crystal	space group	functional	remark	result
AgCS3	R-3c	MACE-MPA-0 (machine-learned potential)	doubtful: it relaxed to a cell whose proportions differ from the given one's by over 8%; without LO-TO splitting	highest optical phonon frequency at Γ 751 1/cm
WTa3Si3	R3m	PBEsol	-	ΔHf 0.16 eV per atom